{"formula": "ferroelectric orthorhombic HfO2", "case": "fluorine-vacancy pair (F_O–V_O), charge 0, spin 1/2, on the O site with 3 Hf at a mean 2.10 Å and the O site with 4 Hf at a mean 2.18 Å, about C1 symmetry, nucleus: Hf with 6 O at 2.03 to 2.23 Å, 3.35 Å from the atom with the most spin", "xc": "HSE06", "remark": "hardly checked against measurements for such a metal; the electron may be partly the host's own; the orbital term is left out, and may be large; the isotropic part lacks core polarization", "principal ¹⁷⁷Hf hyperfine value (smallest in size) [MHz]": 60.0, "principal ¹⁷⁷Hf hyperfine value (middle in size) [MHz]": 64.5, "principal ¹⁷⁷Hf hyperfine value (largest in size) [MHz]": 80.1}